DFT results

## an isolated pair of neutral Ta and Re atoms, lowest electronic state found, relative to the separate atoms
scalar-relativistic Hartree-Fock results
remark: not checked against measurements
potential energy of interaction with the atoms 0.45 Å apart: 7245.2 eV
potential energy of interaction with the atoms 0.5 Å apart: 5086.7 eV
potential energy of interaction with the atoms 0.6 Å apart: 2571.2 eV
potential energy of interaction with the atoms 0.7 Å apart: 1383.2 eV
potential energy of interaction with the atoms 0.8 Å apart: 780.6 eV
potential energy of interaction with the atoms 0.9 Å apart: 452.5 eV

## neutral Mn atom interacting with a neutral Os atom in vacuum, lowest electronic state found, relative to the separate atoms
scalar-relativistic Hartree-Fock results
remark: not checked against measurements; lacks spin-orbit coupling, which matters here
potential energy of interaction with the atoms 1.6 Å apart: 12.54 eV
potential energy of interaction with the atoms 1.8 Å apart: 6.484 eV
potential energy of interaction with the atoms 2 Å apart: 3.000 eV

## an isolated pair of neutral Cs and Au atoms, lowest electronic state found, relative to the separate atoms
scalar-relativistic ωB97M-V results
remark: not checked against measurements
potential energy of interaction with the atoms 0.4 Å apart: 9107.1 eV
potential energy of interaction with the atoms 0.45 Å apart: 6376.1 eV
potential energy of interaction with the atoms 0.5 Å apart: 4621.9 eV
potential energy of interaction with the atoms 0.6 Å apart: 2584.7 eV
potential energy of interaction with the atoms 0.7 Å apart: 1497.9 eV
potential energy of interaction with the atoms 0.8 Å apart: 907.9 eV

## neutral H atom interacting with a neutral La atom in vacuum, lowest electronic state found, relative to the separate atoms
scalar-relativistic PBE0 results
remark: not checked against measurements
potential energy of interaction with the atoms 1.2 Å apart: 4.123 eV
potential energy of interaction with the atoms 1.3 Å apart: 1.798 eV
potential energy of interaction with the atoms 1.4 Å apart: 0.201 eV
potential energy of interaction with the atoms 1.5 Å apart: -0.899 eV
potential energy of interaction with the atoms 1.6 Å apart: -1.646 eV

## an isolated pair of neutral H and Zn atoms, lowest electronic state found, relative to the separate atoms
scalar-relativistic r2SCAN results
remark: not checked against measurements
potential energy of interaction with the atoms 1.2 Å apart: 0.192 eV
potential energy of interaction with the atoms 1.3 Å apart: -0.566 eV
potential energy of interaction with the atoms 1.4 Å apart: -0.974 eV

## an isolated pair of neutral Si and Fe atoms, lowest electronic state found, relative to the separate atoms
scalar-relativistic PBE0 results
remark: not checked against measurements
potential energy of interaction with the atoms 0.2 Å apart: 6998.9 eV
potential energy of interaction with the atoms 0.25 Å apart: 4475.7 eV
potential energy of interaction with the atoms 0.3 Å apart: 2934.5 eV
potential energy of interaction with the atoms 0.35 Å apart: 1980.0 eV
potential energy of interaction with the atoms 0.4 Å apart: 1384.2 eV
potential energy of interaction with the atoms 0.45 Å apart: 997.9 eV

## neutral Na atom interacting with a neutral Mg atom in vacuum, lowest electronic state found, relative to the separate atoms
scalar-relativistic Hartree-Fock results
remark: not checked against measurements
potential energy of interaction with the atoms 0.8 Å apart: 95.80 eV
potential energy of interaction with the atoms 0.9 Å apart: 58.54 eV
potential energy of interaction with the atoms 1 Å apart: 36.98 eV
potential energy of interaction with the atoms 1.1 Å apart: 24.37 eV
potential energy of interaction with the atoms 1.2 Å apart: 16.84 eV
potential energy of interaction with the atoms 1.3 Å apart: 12.22 eV

## an isolated pair of neutral P and Cs atoms, lowest electronic state found, relative to the separate atoms
scalar-relativistic MP2 results
remark: not checked against measurements
potential energy of interaction with the atoms 1 Å apart: 162.7 eV
potential energy of interaction with the atoms 1.1 Å apart: 113.0 eV
potential energy of interaction with the atoms 1.2 Å apart: 78.14 eV
potential energy of interaction with the atoms 1.3 Å apart: 53.32 eV
potential energy of interaction with the atoms 1.4 Å apart: 35.93 eV
potential energy of interaction with the atoms 1.5 Å apart: 23.97 eV

## neutral V atom interacting with a neutral Pb atom in vacuum, lowest electronic state found, relative to the separate atoms
scalar-relativistic MP2 results
remark: not checked against measurements; lacks spin-orbit coupling, which matters here
potential energy of interaction with the atoms 1 Å apart: 188.7 eV
potential energy of interaction with the atoms 1.1 Å apart: 125.6 eV
potential energy of interaction with the atoms 1.2 Å apart: 84.27 eV
potential energy of interaction with the atoms 1.3 Å apart: 57.02 eV
potential energy of interaction with the atoms 1.4 Å apart: 37.94 eV
potential energy of interaction with the atoms 1.5 Å apart: 25.25 eV

## neutral Sr atom interacting with a neutral W atom in vacuum, lowest electronic state found, relative to the separate atoms
scalar-relativistic r2SCAN results
remark: not checked against measurements
potential energy of interaction with the atoms 0.8 Å apart: 585.7 eV
potential energy of interaction with the atoms 0.9 Å apart: 362.3 eV
potential energy of interaction with the atoms 1 Å apart: 227.0 eV

## neutral Mg atom interacting with a neutral Te atom in vacuum, lowest electronic state found, relative to the separate atoms
scalar-relativistic r2SCAN results
remark: not checked against measurements
potential energy of interaction with the atoms 0.2 Å apart: 11004.8 eV
potential energy of interaction with the atoms 0.25 Å apart: 6786.6 eV
potential energy of interaction with the atoms 0.3 Å apart: 4515.2 eV
potential energy of interaction with the atoms 0.35 Å apart: 3149.5 eV
potential energy of interaction with the atoms 0.45 Å apart: 1612.0 eV
potential energy of interaction with the atoms 0.5 Å apart: 1192.2 eV

## neutral He atom interacting with a neutral In atom in vacuum, lowest electronic state found, relative to the separate atoms
scalar-relativistic MP2 results
remark: not checked against measurements
potential energy of interaction with the atoms 0.07 Å apart: 11401.1 eV
potential energy of interaction with the atoms 0.1 Å apart: 6611.1 eV
potential energy of interaction with the atoms 0.125 Å apart: 4561.4 eV
potential energy of interaction with the atoms 0.15 Å apart: 3317.7 eV
potential energy of interaction with the atoms 0.2 Å apart: 1969.9 eV
potential energy of interaction with the atoms 0.25 Å apart: 1280.2 eV